DFT results

r²SCAN gives ThRu2GeSi (I4mm) a resistivity times mean free path along worst axis of 21.5 ×10⁻¹⁶ Ω m².

r²SCAN gives PdTi2Si2 (#12) a resistivity times mean free path along worst axis of 27.7 ×10⁻¹⁶ Ω m².

r²SCAN gives Ga2ZnCa3 (#123) a resistivity times mean free path along worst axis of 11.9 ×10⁻¹⁶ Ω m².

r²SCAN predicts that In3Nb2Ti4 (#12) has a resistivity times mean free path along worst axis of 45.3 ×10⁻¹⁶ Ω m².